Computed values

NaInSe2 in R-3m by r2SCAN+rVV10 → K0 46 GPa
Sc17GaMo3O36 in P1 by r2SCANh → E_f -3.43 eV per atom